[DFT-r2SCAN] amorphous InGaZnO4, O atom (bonded to 1 In, 1 Ga and 2 Zn; to 1 In, 1 Ga and 1 Zn without the defect; 3.79 Å from the defect) at interstitial H (charge +1; as a hydroxyl; nearest metals Zn at 2.3 Å, Zn at 2.6 Å, Zn at 2.6 Å, Zn at 2.7 Å and Ga at 2.8 Å) (remark: not checked against measurements; a learned potential made the glass; without the cell's charged background, about 0.2 eV higher per unit of positive charge; with the core hole its sign may differ): ΔE_B(O 1s, initial state) with respect to the pristine-film O average = 0.56 eV, initial-state O 1s core-level binding energy shift relative to the same atom in the defect-free structure = 0.75 eV